Calculations on Rh-site Au at the energy barrier top for 1/6[11-2] shear on (111) in metallic rhodium (space group Fm-3m) with DFT-r2SCAN yield a QTAIM charge of Au in the site adjacent to the fault plane of -0.28 e, a shortest interatomic distance from Au at the site adjacent to the fault plane (closest site) of 2.687 angstrom, a net atomic charge of Au from Bader analysis, far from the fault of -0.27 e, a distance between Au and its closest neighboring atom, far from the fault of 2.728 angstrom and a defect relaxation volume away from the fault, in the bulk-like region of 3.6 Å3.